Calculated properties

Within HSE06, Ti₈SnGe₁₆O₄₇ (P1) is found to have a magnetization M of 0.00 μB per atom.